Calculated properties

| Formula | Symmetry | Theory | Result |
|---|---|---|---|
| Y10Bi3Te3 | P-62m | r2SCAN+rVV10 | Bader partial charge averaged over Y sites 1.17 e; Bader partial charge averaged over Bi sites -2.06 e; Bader partial charge averaged over Te sites -1.83 e |
| FePd5Pt2 | Pbam | r²SCAN | Bader partial charge averaged over Fe sites 0.95 e; Bader partial charge averaged over Pd sites -0.03 e; Bader partial charge averaged over Pt sites -0.40 e |
| orthorhombic LiNb$_{6}$Cl$_{19}$ | Pmma | r2SCAN+rVV10 | Bader partial charge averaged over Li sites 0.91 e; Bader partial charge averaged over Nb sites 1.74 e; Bader partial charge averaged over Cl sites -0.60 e |
| orthorhombic FeGaGe | Fddd | r²SCAN | Bader partial charge averaged over Fe sites -0.02 e; Bader partial charge averaged over Ga sites 0.14 e; Bader partial charge averaged over Ge sites -0.13 e |
| tetragonal Sr$_{2}$Mg$_{4}$InGe$_{3}$ | P$\bar{4}$m2 | r²SCAN | Bader partial charge averaged over Sr sites 1.36 e; Bader partial charge averaged over Mg sites 1.47 e; Bader partial charge averaged over In sites -1.28 e; Bader partial charge averaged over Ge sites -2.44 e |
| rhombohedral CaMg$_{3}$Cu$_{8}$ | R3m | r²SCAN | Bader partial charge averaged over Ca sites 1.29 e; Bader partial charge averaged over Mg sites 1.53 e; Bader partial charge averaged over Cu sites -0.73 e |
| rhombohedral Ni$_{2}$IrPd | R$\bar{3}$m | r²SCAN | Bader partial charge averaged over Ni sites 0.27 e; Bader partial charge averaged over Ir sites -0.30 e; Bader partial charge averaged over Pd sites -0.24 e |
| tetragonal ScHfAl$_{6}$ | P4/mmm | r²SCAN | Bader partial charge averaged over Sc sites 1.25 e; Bader partial charge averaged over Hf sites 0.71 e; Bader partial charge averaged over Al sites -0.33 e |
| monoclinic C$_{11}$H$_{17}$N$_{5}$O$_{5}$ | C2 | r2SCAN+rVV10 | Bader partial charge averaged over C sites 0.67 e; Bader partial charge averaged over H sites 0.24 e; Bader partial charge averaged over O sites -1.17 e; Bader partial charge averaged over N sites -1.12 e |
| Hf2Ti4Al3N3 | C2/c | r²SCAN | Bader partial charge averaged over Hf sites 1.48 e; Bader partial charge averaged over Ti sites 1.36 e; Bader partial charge averaged over Al sites -0.89 e; Bader partial charge averaged over N sites -1.91 e |
| orthorhombic K$_{3}$GaCl$_{6}$ | Cmc2$_{1}$ | r2SCAN+rVV10 | Bader partial charge averaged over K sites 0.86 e; Bader partial charge averaged over Ga sites 1.66 e; Bader partial charge averaged over Cl sites -0.71 e |
| rhombohedral Pd$_{12}$Cu$_{6}$Sn | R$\bar{3}$ | r²SCAN | Bader partial charge averaged over Pd sites -0.21 e; Bader partial charge averaged over Cu sites 0.25 e; Bader partial charge averaged over Sn sites 0.94 e |
| monoclinic C$_{13}$H$_{15}$ClN$_{2}$O$_{6}$ | P2$_{1}$ | r2SCAN+rVV10 | Bader partial charge averaged over C sites 0.39 e; Bader partial charge averaged over H sites 0.13 e; Bader partial charge averaged over O sites -0.98 e; Bader partial charge averaged over N sites -0.51 e; Bader partial charge averaged over Cl sites -0.21 e |
| HoCo3B2 | P6/mmm | r²SCAN | Bader partial charge averaged over Ho sites 1.52 e; Bader partial charge averaged over Co sites -0.19 e; Bader partial charge averaged over B sites -0.48 e |
| cubic CaAg$_{4}$Ga | F$\bar{4}$3m | r²SCAN | Bader partial charge averaged over Ca sites 1.41 e; Bader partial charge averaged over Ag sites -0.30 e; Bader partial charge averaged over Ga sites -0.21 e |
| monoclinic Rb$_{2}$KYbF$_{6}$ | P2$_{1}$/c | r²SCAN | Bader partial charge averaged over Rb sites 0.91 e; Bader partial charge averaged over K sites 0.89 e; Bader partial charge averaged over Yb sites 2.30 e; Bader partial charge averaged over F sites -0.83 e |
| SrCoGe2 | R-3m | r²SCAN | Bader partial charge averaged over Sr sites 1.33 e; Bader partial charge averaged over Co sites -0.33 e; Bader partial charge averaged over Ge sites -0.50 e |
| USnN | P4/nmm | r²SCAN | Bader partial charge averaged over U sites 2.04 e; Bader partial charge averaged over Sn sites -0.48 e; Bader partial charge averaged over N sites -1.56 e |
| KV3O8 | P21/m | r²SCAN | Bader partial charge averaged over K sites 0.91 e; Bader partial charge averaged over V sites 2.29 e; Bader partial charge averaged over O sites -0.97 e |
| B19 AuCd | Pmma | r²SCAN | Bader partial charge averaged over Au sites -0.55 e; Bader partial charge averaged over Cd sites 0.55 e |
| orthorhombic Cs$_{2}$CrS$_{4}$ | Pnma | r2SCAN+rVV10 | Bader partial charge averaged over Cs sites 0.83 e; Bader partial charge averaged over Cr sites 1.36 e; Bader partial charge averaged over S sites -0.75 e |
| Pt4Cu3Al | I4/mmm | r²SCAN | Bader partial charge averaged over Pt sites -0.82 e; Bader partial charge averaged over Cu sites 0.37 e; Bader partial charge averaged over Al sites 2.20 e |
| orthorhombic ZnAl$_{2}$ | Pnma | r²SCAN | Bader partial charge averaged over Zn sites -0.53 e; Bader partial charge averaged over Al sites 0.26 e |
| tetragonal CaIr$_{4}$Ga$_{6}$ | I$\bar{4}$2m | r²SCAN | Bader partial charge averaged over Ca sites 1.42 e; Bader partial charge averaged over Ir sites -1.18 e; Bader partial charge averaged over Ga sites 0.55 e |
| AgCuMgF6 | C2/c | r2SCAN+U | Bader partial charge averaged over Ag sites 1.31 e; Bader partial charge averaged over Cu sites 1.45 e; Bader partial charge averaged over Mg sites 1.79 e; Bader partial charge averaged over F sites -0.76 e |
| C11H10N2O2 | P21 | r2SCAN+rVV10 | Bader partial charge averaged over C sites 0.36 e; Bader partial charge averaged over H sites 0.12 e; Bader partial charge averaged over O sites -1.25 e; Bader partial charge averaged over N sites -1.33 e |
| tetragonal Zr$_{12}$PdZn$_{3}$ | P4/mmm | r²SCAN | Bader partial charge averaged over Zr sites 0.51 e; Bader partial charge averaged over Pd sites -1.95 e; Bader partial charge averaged over Zn sites -1.39 e |
| tetragonal LaAu$_{4}$In$_{2}$ | I4/mmm | r²SCAN | Bader partial charge averaged over La sites 1.71 e; Bader partial charge averaged over Au sites -0.74 e; Bader partial charge averaged over In sites 0.63 e |
| triclinic C$_{8}$H$_{8}$Ag$_{2}$N$_{4}$O$_{5}$S | P$\bar{1}$ | r2SCAN+rVV10 | Bader partial charge averaged over Ag sites 0.70 e; Bader partial charge averaged over C sites 0.27 e; Bader partial charge averaged over O sites -1.38 e; Bader partial charge averaged over N sites -0.72 e; Bader partial charge averaged over H sites 0.28 e; Bader partial charge averaged over S sites 4.04 e |
| U2N3 | Ia-3 | r²SCAN | Bader partial charge averaged over U sites 2.32 e; Bader partial charge averaged over N sites -1.55 e |
| La3Pd7Sb4 | C2/m | r²SCAN | Bader partial charge averaged over La sites 1.59 e; Bader partial charge averaged over Pd sites -0.55 e; Bader partial charge averaged over Sb sites -0.24 e |
| trigonal ordered Mg$_{0.5}$Zn$_{0.5}$WN$_{2}$ | P$\bar{3}$m1 | r²SCAN | Bader partial charge averaged over Mg sites 1.73 e; Bader partial charge averaged over Zn sites 1.26 e; Bader partial charge averaged over W sites 1.86 e; Bader partial charge averaged over N sites -1.68 e |